Calculations on SiMe3Cl adsorbed on fluorinated α-Al2O3(0001), with 15.3 bridging F per nm² (not dissociated, surface concentration 0.73E14 cm-2) with r2SCAN+rVV10 yield a deformation energy of the substrate of 0.01 eV, an adsorbate preparation energy of 0.00 eV, an adsorbate-slab interaction energy, excluding deformation energies of -0.33 eV and a nonlocal dispersion contribution to the adsorption energy of -0.25 eV.
Calculations on GaMe3 adsorbed on α-cristobalite SiO2(101) with 4.9 Si-CH3 per nm² (not dissociated, surface concentration 0.61E14 cm-2) with r2SCAN+rVV10 yield a deformation energy of the substrate of 0.03 eV, an adsorbate preparation energy of 0.01 eV, an adsorbate-slab interaction energy, excluding deformation energies of -0.44 eV and a nonlocal dispersion contribution to the adsorption energy of -0.29 eV.
Calculations on AlEt3 adsorbed on Si(111), with one CH3 on each top Si atom (not dissociated, surface concentration 0.87E14 cm-2) with r2SCAN+rVV10 yield a deformation energy of the substrate of 0.01 eV, an adsorbate preparation energy of 0.02 eV, an adsorbate-slab interaction energy, excluding deformation energies of -0.62 eV and a nonlocal dispersion contribution to the adsorption energy of -0.39 eV.
Calculations on MgCp2 adsorbed on hydroxylated monoclinic HfO2(-111), with 2.3 terminal OH and 2.3 bridging OH per nm² (coverage 0.76 per nm², intact) with r2SCAN+rVV10 (remark: partly dissociated, with a bond stretched by over 18%) yield a deformation energy of the substrate of 0.91 eV, an adsorbate preparation energy of 2.16 eV, an adsorbate-slab interaction energy, excluding deformation energies of -4.84 eV and a nonlocal dispersion contribution to the adsorption energy of -0.74 eV.
With r2SCAN+rVV10, we obtain for SiH(NMe2)3 adsorbed on amorphous Si3N4 with 4.3 NH2 and 4.3 NH per nm² (not dissociated, surface concentration 0.86E14 cm-2) (remark: one small patch, and a learned potential made the glass; the surface is metastable, as it has a lower form) a deformation energy of the substrate of 0.01 eV, an adsorbate preparation energy of 0.01 eV, an adsorbate-slab interaction energy, excluding deformation energies of -0.80 eV and a nonlocal dispersion contribution to the adsorption energy of -0.56 eV.